DFT results

Formula & Symmetry & System & Theory & Remark & Result \\
\hline
BaAgO2 & P4/mmm & - & r²SCAN & - & cell parameter a 4.274 angstrom \\
Pt$_2$SnBi(11-20) surface & P-6m2 & 4.2 Å slab & r2SCAN-L & doubtful & DOS near E$_F$ (about ±0.2 eV) 0.297 states/eV per atom \\
ZrMnGe$_2$ & P4/nmm & - & PBEsol & - & magnetization M 0.49 μB per atom \\
TiVO$_4$ & P-1 & - & LDA+U & - & maximum local spin moment 0.981 μB \\